HSE run on FeRh3Al2 (space group P4/mmm) finished: V/N = 13 Å³/atom
HISS run on mercury gallium bismuth telluride (HgGa4Bi4Te) (space group R3m) finished: V/N = 32 Å³/atom
HSEsol run on silver bismuth selenide (Ag3BiSe4) (space group C2/m) finished: V/N = 22 Å³/atom
PBEsol+D3(BJ) run on K3La3S3Te2Se (space group Cm) finished: V/N = 30 Å³/atom